Calculated properties

LiCuVF₇ (space group C2) by r2SCAN+U → computed minimum direct energy gap 0.63 eV
Mg2FeWO6 (space group R32) by r2SCAN+U → computed minimum direct energy gap 0.30 eV
Cu₂PtSe₆ (space group Pnnm) by HSE06 hybrid DFT → computed minimum direct energy gap 0.35 eV
strontium thiogallate (SrGa₂S₄) (space group Cccm) by HSE06 hybrid DFT → computed minimum direct energy gap 3.94 eV
NaIrTe2 (space group R-3m) by HSE06 hybrid DFT → computed minimum direct energy gap 1.60 eV
Cs2Tl5Br7 (space group R-3m) by HSE06 hybrid DFT → computed minimum direct energy gap 3.64 eV
La3Te2I5 (space group P21/m) by HSE06 hybrid DFT → computed minimum direct energy gap 1.91 eV
PdPt₂Cl₆ (space group C2/m) by HSE06 hybrid DFT → computed minimum direct energy gap 2.13 eV